DFT results

An O atom (bonded to H and C, and to Si of the surface) of intact adsorbed EtOH on dried a-SiO2 slab with a free OH coverage of 1.4 nm⁻² and strained Si exposed at the surface (adsorbed at an areal density of 0.69/nm²) was studied in HSE06 ΔSCF on r2SCAN+rVV10 geometries (remark: not checked against measurements; one small patch, and a learned potential made the glass; the surface is metastable, as it has a lower form), where its core-level O 1s binding-energy shift (relative to O bonded to H and C in gaseous EtOH) equals 2.45 eV.